[r²SCAN] amorphous InGaZnO4 with a low mass density of 5.24 g cm⁻³, O atom (bonded to 3 In and 1 Zn; 3.48 Å from the defect) at interstitial H (charge -1; as a hydroxyl; nearest metals Zn at 2.4 Å, Ga at 2.6 Å, In at 2.6 Å, In at 2.7 Å and Ga at 2.9 Å) (remark: not checked against measurements; a learned potential made the glass; metals trap two of the electrons, and in HSE06 such forms are almost never as stable as charge +1; without the cell's charged background, about 0.2 eV higher per unit of positive charge; with the core hole its sign may differ): initial-state O 1s binding energy relative to the average for oxygen in the defect-free film = -0.20 eV, initial-state chemical shift of the O 1s XPS binding energy from the same atom's defect-free value = -0.01 eV